Simulation summary

Q: What does transition-state theory on r2SCAN+rVV10 give for the reaction O-H* + Hf(OtBu)4 → O-Hf(OtBu)3* + tBuOH (Hf(OtBu)4 = tetrakis(tert-butoxo)hafnium) at a full inhibitor layer of (dimethylamino)trimethylsilane (bound by SiMe3(NMe2) + H* → SiC3H9* + C2H7N; 2.8 per nm²), less one molecule per cell, on amorphous SiO2 with 4.1 OH per nm² (1.45 nm² cell, gas at 10 Pa) (remark: not checked against measurements; one patch of a glass that a learned potential made; the slab has a lower form; with estimated vibrations)?
A: The Arrhenius E$_{a}$ of the reaction from the adsorbed state at 250 °C is 0.57 eV, the log10 of the prefactor of the reaction from the adsorbed state in s⁻¹ at 250 °C is 10.7, the lg(k/s⁻¹) for the reaction starting from the adsorbed state, 250 °C is 5.2, the log10(k$_{rev}$/s⁻¹) at 250 °C is 6.4, the Arrhenius desorption energy E$_{des}$ of the gaseous product, T = 250 °C is 0.58 eV and the log10 of the pre-exponential of the product desorption step in s⁻¹ at 250 °C is 15.4.

Q: What does transition-state theory on rev-vdW-DF2//r2SCAN+rVV10 give for the reaction [C4H10O3P]H* + HfCp(NMe2)3 → [C4H10O3P]Hf(C5H5)(NMe2)2* + HNMe2 (HfCp(NMe2)3 = (cyclopentadienyl)tris(dimethylamido)hafnium) at a full inhibitor layer of butylphosphonic acid (bound by BuPO3H2 + OH* → PC4H10O3* + H2O; 3.3 per nm²) on a-HfO$_{2}$ (6.7 OH/nm²) (1.19 nm² supercell, gas pressure 10 Pa) (remark: not checked against measurements; from a constrained structure, not a true saddle; one patch of a glass that a learned potential made; the top may be a constrained point on the way into the layer; with estimated vibrations)?
A: The Arrhenius E$_{a}$ of the reaction from the adsorbed state at 250 °C is 0.27 eV, the lg(k/s⁻¹) for the reaction starting from the adsorbed state, 250 °C is 5.4 and the log10 of the fraction of impinging molecules that react at 250 °C is -7.7.

Q: What does transition-state theory on r2SCAN+rVV10 give for the reaction N-H* + PCl3 → N-PCl2* + HCl on amorphous Si2N2O with 1.7 NH2, 3.4 OH and 3.4 NH per nm² (1.18 nm² cell, gas at 10 Pa) (remark: this method missed its lab check on sticking probabilities; its edge-sharing tetrahedra may be unusually reactive; one patch of a glass that a learned potential made; the saddle covers only part of the step; the slab has a lower form)?
A: The Arrhenius E$_{a}$ of the reaction from the adsorbed state at 250 °C is 0.93 eV, the log10 of the prefactor of the reaction from the adsorbed state in s⁻¹ at 250 °C is 11.1, the lg(k/s⁻¹) for the reaction starting from the adsorbed state, 250 °C is 2.1 and the log10 of the fraction of impinging molecules that react at 250 °C is -9.9.

Task: estimate the transition-state theory on rev-vdW-DF2//r2SCAN+rVV10 result for the reaction O-H* + Mo(NMe2)4 → O-Mo(NMe2)3* + HNMe2 (Mo(NMe2)4 = tetrakis(dimethylamido)molybdenum) on β-phase Si$_{3}$N$_{4}$(0001) covered by 6.0 OH and 6.0 NH per nm² (1.50 nm² supercell, gas pressure 10 Pa) (remark: this method missed its lab check on sticking probabilities; from a constrained structure, not a true saddle; the slab has a lower form; with estimated vibrations).
Answer: Arrhenius E$_{a}$ of the reaction from the adsorbed state at 250 °C 0.61 eV, lg(k/s⁻¹) for the reaction starting from the adsorbed state, 250 °C 4.0 and log10 of the fraction of impinging molecules that react at 250 °C -6.9

Q: What does transition-state theory on rev-vdW-DF2//r2SCAN+rVV10 give for the reaction MoOCl4 → MoOCl3* + Cl* at a full inhibitor layer of bis(dimethylamino)dimethylsilane (bound by SiMe2(NMe2)2 → SiC4H12N* + C2H6N*; 1.1 per nm²) on clean TiN(100) (1.78 nm² supercell, gas pressure 10 Pa) (remark: not checked against measurements; with estimated vibrations)?
A: The Arrhenius E$_{a}$ of the reaction from the adsorbed state at 400 °C is 0.93 eV, the lg(k/s⁻¹) for the reaction starting from the adsorbed state, 400 °C is 6.2, the log10(k$_{rev}$/s⁻¹) at 400 °C is 12.5 and the log10(r$_{fwd}$ / s⁻¹) per site at 400 °C, reverse reaction neglected is 4.1.

Task: estimate the transition-state theory on optB88-vdW//r2SCAN+rVV10 result for the reaction MoOF4 → MoF4* + O* at a full inhibitor layer of butanethiol (bound by BuSH → C4H9S* + ½ H2; 5.9 per nm²), less one molecule per cell, on bare (110) face of molybdenum (1.54 nm² supercell, gas pressure 10 Pa) (remark: not checked against measurements; from a constrained structure, not a true saddle; the adsorbed precursor is ionized, so this holds only at about one per cell; the inhibitors move aside, over an unknown barrier; the rate leaves out the wait in a deeper state, so may be far too fast; the top may be a constrained point on the way into the layer; with estimated vibrations).
Answer: Arrhenius E$_{a}$ of the reaction from the adsorbed state at 400 °C 0.27 eV and lg(k/s⁻¹) for the reaction starting from the adsorbed state, 400 °C 10.1

Task: estimate the transition-state theory on r2SCAN+rVV10 result for the reaction O-H* + MoCp2H2 → O-MoH2(C5H5)* + CpH (MoCp2H2 = bis(cyclopentadienyl)dihydridomolybdenum) at a full inhibitor layer of (dimethylamino)trimethylsilane (bound by SiMe3(NMe2) + H* → SiC3H9* + C2H7N; 2.7 per nm²), less one molecule per cell, on a-Al$_{2}$O$_{3}$ (7.2 OH/nm²) (1.11 nm² supercell, gas pressure 10 Pa) (remark: not checked against measurements; one patch of a glass that a learned potential made; the slab has a lower form; with estimated vibrations).
Answer: Arrhenius E$_{a}$ of the reaction from the adsorbed state at 250 °C 2.15 eV, log10 of the prefactor of the reaction from the adsorbed state in s⁻¹ at 250 °C 12.3, lg(k/s⁻¹) for the reaction starting from the adsorbed state, 250 °C -8.5, log10(k$_{rev}$/s⁻¹) at 250 °C 5.9 and log10 of the fraction of impinging molecules that react at 250 °C -18.1

Q: What does transition-state theory on optB88-vdW//r2SCAN+rVV10 give for the reaction [C6H5N]H* + Hf(OiPr)4 → [C6H5N]Hf(OiPr)3* + iPrOH (Hf(OiPr)4 = tetraisopropoxohafnium) at a full inhibitor layer of aniline (bound by aniline → C6H6N* + ½ H2; 2.0 per nm²) on bare (110) face of tungsten (1.48 nm² supercell, gas pressure 10 Pa) (remark: not checked against measurements; with estimated vibrations)?
A: The Arrhenius E$_{a}$ of the reaction from the adsorbed state at 250 °C is 0.72 eV, the lg(k/s⁻¹) for the reaction starting from the adsorbed state, 250 °C is 6.1, the log10(k$_{rev}$/s⁻¹) at 250 °C is 11.7 and the log10 of the fraction of impinging molecules that react at 250 °C is 0.0.

Task: estimate the transition-state theory on rev-vdW-DF2//r2SCAN+rVV10 result for the reaction [C4H9S]* + AlMe3 → Me* + [C4H9S]AlMe2 (AlMe3 = trimethylaluminium) at a full inhibitor layer of butanethiol (bound by BuSH → C4H9S* + ½ H2; 6.1 per nm²) on bare (111) face of copper (1.48 nm² supercell, gas pressure 10 Pa) (remark: not checked against measurements; a higher saddle may lie on the way; from a constrained structure, not a true saddle; with estimated vibrations).
Answer: Arrhenius E$_{a}$ of the reaction from the adsorbed state at 250 °C 2.79 eV, lg(k/s⁻¹) for the reaction starting from the adsorbed state, 250 °C -15.5 and log10 of the fraction of impinging molecules that react at 250 °C -29.5

Task: estimate the transition-state theory on rev-vdW-DF2//r2SCAN+rVV10 result for the reaction Ru(EtCp)2 → C14H17Ru* + H* (by C-H scission; Ru(EtCp)2 = bis(ethylcyclopentadienyl)ruthenium) at a full inhibitor layer of acetic acid (bound by AcOH + OH* → C2H3O2* + H2O; 5.7 per nm²) on wurtzite CoO(0001) with 5.7 bridging OH per nm² (a model of cobalt's native oxide) (1.40 nm² cell, gas at 10 Pa) (remark: not checked against measurements; a higher saddle may lie on the way; this method nearly closes the oxide's gap; with estimated vibrations).
Answer: Arrhenius E$_{a}$ of the reaction from the adsorbed state at 250 °C 2.47 eV, lg(k/s⁻¹) for the reaction starting from the adsorbed state, 250 °C -10.7, log10(k$_{rev}$/s⁻¹) at 250 °C 12.1 and log10(r$_{fwd}$ / s⁻¹) per site at 250 °C, reverse reaction neglected -20.6

Task: estimate the transition-state theory on r2SCAN+rVV10 result for the reaction MoO2Cl2 → MoOCl2* + O* at a full inhibitor layer of ethanol (bound by EtOH → C2H5O* + ½ H2; 5.7 per nm²), less one molecule per cell, on bare (0001) face of ruthenium (1.57 nm² supercell, gas pressure 10 Pa) (remark: not checked against measurements; from a constrained structure, not a true saddle; the adsorbed precursor is ionized, so this holds only at about one per cell; the inhibitors move aside, over an unknown barrier; the rate leaves out the wait in a deeper state, so may be far too fast; the top may be a constrained point on the way into the layer; with estimated vibrations).
Answer: Arrhenius E$_{a}$ of the reaction from the adsorbed state at 400 °C 0.06 eV, log10 of the prefactor of the reaction from the adsorbed state in s⁻¹ at 400 °C 12.2 and lg(k/s⁻¹) for the reaction starting from the adsorbed state, 400 °C 11.7